DFT results

| compound | symmetry | system | method | remark | result |
|---|---|---|---|---|---|
| cubic SiC | F-43m | S_Si at the (111) CTB, a rotation twin, charge 0 | PBEsol on r²SCAN geometries | not checked against measurements; a lower structure may be missing | segregation energy (on the site nearest the fault plane, negative if bound) 0.154 eV; segregation energy (on the lowest site near the fault, negative if bound) 0.027 eV |
| reaction Al(N(CH3)2)Cl* → AlCl* + N(CH3)2* on Al-terminated θ-CuAl2(001) | - | - | rev-vdW-DF2 | this method puts whole depositions too far uphill | reaction energy (each species adsorbed separately) 0.72 eV |
| one additional Li atom in normal-density a-SiO₂ (bond-switching model) | - | charge +1, mean over cells | DFT (r2SCAN) | the glass is a bond-switching model | Bader charge of Li (at the transition state of migration) 0.94 e; net spin moment (at the transition state of migration) 0 μB; distance from Li to its nearest atom (at the transition state of migration) 1.98 Å; strain energy of the glass (at the transition state of migration) 0.51 eV |
| SiClCH₃* → SiCH₃* + Cl* on the Si-terminated NbSi₂(10-12) surface | - | - | RPBE//rev-vdW-DF2 | not checked against measurements | reaction energy (each species adsorbed separately) -0.68 eV |